When the (010) surface of Mg3S2Se in Cc (6.1 Å film) is calculated with DFT-HSE06, the ionization potential is 6.57 eV.
When a (11-20)-oriented surface of LiInSe₂ in #166 (11.7 Å film) is calculated with optB88-vdW, the ionization potential is 5.61 eV.
We ran DFT (LDA) on a (100)-oriented surface of BaAs₃ in #14 (12.9 Å film) and found that its ionization potential is 3.62 eV.
We ran DFT (LDA) on a (100)-oriented surface of Zn₅SSe₂Te₂ in #119 (6.1 Å film) and found that its ionization potential is 5.40 eV.
When HgS (phase not stated) is measured, the ionisation energy is 5.9 eV (photoelectric threshold). We ran DFT-PBEsol on a (100)-oriented surface of HgS in #59 (4.2 Å film) and found that its ionization potential is 5.76 eV.
When the (11-20) surface of Ga3AlPSb3 in P3m1 (8.4 Å film) is calculated with DFT-r2SCAN, the ionization potential is 5.09 eV.
We ran HISS+SOC on a (010)-oriented surface of CdZn₂STe₂ in #44 (12.8 Å film) and found that its ionization potential is 5.75 eV.
When a (010)-oriented surface of HgZn₃STe₃ in #38 (21.2 Å film) is calculated with DFT-PBEsol, the ionization potential is 5.16 eV.
When a (001)-oriented surface of TiSe₂ in #227 (10.0 Å film) is calculated with DFT-r2SCAN, the ionization potential is 5.74 eV.
We ran v2-sregTM on a (101)-oriented surface of BaPbCl₄ in #123 (16.3 Å film) and found that its ionization potential is 7.11 eV.
When the (100) surface of BaMg2O3 in Immm (3.5 Å film) is calculated with DFT-HSE06, the ionization potential is 5.05 eV.
When a sheet of GeP in R3m (2 layers) is calculated with HSE06+D3(BJ) (remark: doubtful), the ionization potential is 5.61 eV.
When the (010) surface of Ag2CrGaF8 in Cmmm (7.6 Å film) is calculated with DFT-HSE06, the ionization potential is 8.25 eV.
When a (010)-oriented surface of Cd₄ZnS₄Se in #44 (6.1 Å film) is calculated with DFT-r2SCAN, the ionization potential is 5.86 eV.
We ran TASK on a (10-11)-oriented surface of GeSi₅ in #155 (11.1 Å film, hydrogen-capped) and found that its ionization potential is 4.75 eV.
We ran DFT-r2SCAN on a (001)-oriented surface of rock-salt SrPo (13.5 Å film) and found that its ionization potential is 4.60 eV.